DFT results

band alignment (HSE06, as a correction to r2SCAN+rVV10) predicts that the (011̄2) surface of ZnSiF₆ in #148 (against: GaN) has a HSE06 conduction band offset relative to GaN of -0.07 eV, a hole barrier height Φ_h from GaN (HSE06) of 5.45 eV and a lowest carrier injection barrier from GaN calculated with the HSE06 hybrid functional of -0.07 eV. DFT-r2SCAN gives MoP₄ in #15 a magnetic moment per atom of 0.00 μB per atom.